Task: estimate the r²SCAN result for CoNi12Ge3 (P4/mmm, tetragonal).
Answer: mean Bader charge on cobalt atoms 0.27 e, mean Bader charge on nickel atoms -0.07 e and mean Bader charge on germanium atoms 0.21 e

Task: estimate the r2SCAN+rVV10 result for C16H26O2S2 (P-1, triclinic).
Answer: mean Bader charge on carbon atoms -0.05 e, mean Bader charge on hydrogen atoms 0.04 e, mean Bader charge on oxygen atoms -1.33 e and mean Bader charge on sulfur atoms 1.22 e